How well do first-principles methods describe YbPb3 (Pm-3m)?

Band gap. Calculations give 0.00 eV with HISS+SOC, 0.00 eV with HSE06, 0.00 eV with r2SCAN+SOC, 0.00 eV with PBEsol and 0.00 eV with r2SCAN. Experiment gives 0 eV (L1_2, a metal, no gap).